Compound & Symmetry & Theory & Lowest optical phonon at the zone centre (negative if imaginary) [cm⁻¹] \\
\hline
ScAg2GaS4 & I-4 & HSE12s & 40.89 \\